Simulation summary

Within PBEsol, Cu2ZnZrSe4 in I-4 is found to have a lowest Γ-point phonon frequency excluding acoustic modes (imaginary reported as negative) of 49.21 cm-1.